DFT-LDA gives willemite-II Si3N4 (I-43d, No. 220) (remark: doubtful: it includes the strain energy of another functional's geometry) a structural energy difference relative to the Fd-3m form of 10.22 meV per atom.

PBE+D3(BJ)+SOC predicts that 4H-SnS2 (remark: doubtful: it includes the strain energy of another functional's geometry) has a structural energy difference relative to the Fd-3m form of -4.21 meV per atom.

DFT-LDA predicts that phenacite-type Ge3N4 (remark: doubtful: it includes the strain energy of another functional's geometry) has a structural energy difference relative to the Fd-3m form of -68.75 meV per atom.

DFT (PBE) predicts that SnO2 (P6222) has a structural energy difference relative to the Fd-3m form of -49.39 meV per atom.